First-principles data

| crystal | symmetry | system | method | calculated band gap [eV] |
|---|---|---|---|---|
| HfO8Sr4Ti | Cmmm | - | PBEsol | 2.58 |
| Ge3Se3SnTe | R3m | (11-20)-oriented surface, 4.0 Å thick film | HSE06 | 1.50 |